Within HSE06+D3(BJ), VMo₃S₇Se (Cm, No. 8) (-2% uniaxial strain parallel to [001]) is found to have a volume of 16.4 Å³ per atom.
Within HSE06, an atomically thin sheet of USbAsO₆ (ε_biax = +2% in plane) (remark: doubtful) is found to have an ionization energy of 6.99 eV.
Within r²SCAN, Mn₃In₂Si (Cmmm, No. 65) is found to have a computed band gap of 0.00 eV.
monoclinic Y₂O₃ (C2/m, No. 12) (+4.5% biaxial (010) strain at constant perpendicular cell length) was studied in PBEsol, where its hole mass (harmonic mean over directions) equals 1.253 m_e, its energy relative to the unstrained cell equals 52.61 meV/atom and its mean in-plane stress, positive in tension equals 12.82 GPa.